Calculated properties

Bis(ethylbenzene)molybdenum adsorbed on amorphous HfO2 with 6.7 OH per nm² (1.19 nm² cell) was studied in transition-state theory on rev-vdW-DF2//r²SCAN+rVV10 (remark: not checked against measurements; crowded by its periodic images; one patch of a glass that a learned potential made), where its kB T² d ln k_des/dT for molecular desorption at 250 °C equals 1.03 eV, its lg(k_des/s⁻¹), molecular desorption, T = 150 °C equals 5.5, its lg(k_des/s⁻¹), molecular desorption, T = 250 °C equals 7.9, its lg(k_des/s⁻¹), molecular desorption, T = 350 °C equals 9.5 and its lg(k_des/s⁻¹), molecular desorption, T = 450 °C equals 10.6.

Within r²SCAN+rVV10, H2O adsorbed on a full inhibitor layer of octylphosphonic acid (bound by OctPO3H2 + OH* → PC8H18O3* + H2O; 4.1 per nm²) on amorphous SiO2 with 4.1 OH per nm² (1.45 nm² cell) (remark: one patch of a glass that a learned potential made; the reference surface relaxed to a lower form; the slab has a lower form) is found to have a d_min(O_molecule–Si_surface) of 1.85 Å, a d_min(H_molecule–O_surface) of 1.55 Å, a d_min(H_molecule–P_surface) of 2.36 Å, a relative lengthening of the molecule's most elongated O-H bond upon adsorption of 6 % and a net charge of the adsorbed molecule by Bader charge analysis of -0.05 e.

The reaction Ru(tmm)(CO)3 → Ru(tmm)(CO)2* + CO (Ru(tmm)(CO)3 = tricarbonyl(trimethylenemethane)ruthenium) at a full inhibitor layer of butylphosphonic acid (bound by BuPO3H2 + OH* → PC4H10O3* + H2O; 3.8 per nm²), less one molecule per cell, on disordered RuO2 adlayer on Ru(0001) with surface OH coverage of 3.8 per nm² (model of native RuOx on Ru) (1.57 nm² slab cell, gas phase at 10 Pa) was studied in transition-state theory on optB88-vdW//r²SCAN+rVV10 (remark: not checked against measurements; from a constrained structure, not a true saddle; its electronic state is in doubt; one patch of a glass that a learned potential made; the final products' energy is unknown; the reference layer relaxed to a lower form; with estimated vibrations), where its log10(r_net / s⁻¹) per site at 150 °C, competing reactions neglected equals -35.9, its log10(r_net / s⁻¹) per site at 250 °C, competing reactions neglected equals -29.2 and its log10(r_net / s⁻¹) per site at 350 °C, competing reactions neglected equals -24.6.

The reaction O-[C8H11O2Si]* + MoO2Cl2 → O-MoOCl2(O[C8H11O2Si])* at a full inhibitor layer of trimethoxy(phenyl)silane (bound by SiPh(OMe)3 + H* → SiC8H11O2* + CH4O; 1.8 per nm²) on OH-terminated amorphous Al2O3 (7.2 OH nm⁻²) (1.11 nm² slab cell, gas phase at 10 Pa) was studied in transition-state theory on rev-vdW-DF2//r²SCAN+rVV10 (remark: not checked against measurements; a higher saddle may lie on the way; an unconfirmed saddle; one patch of a glass that a learned potential made; the slab has a lower form; with estimated vibrations), where its log10[k(400 °C)/s⁻¹] for the adsorbed precursor state reacting equals 11.0.